{"formula": "RuCoIrNiSi8", "sg": "Pmm2, orthorhombic", "xc": "r2SCAN", "remark": "doubtful: the cell and its end members may not have kept one structure", "energy of mixing ΔE_mix (reference states: RuCo2NiSi8 and RuIr2NiSi8, both in space group Pmmm) [meV atom⁻¹]": 1.437}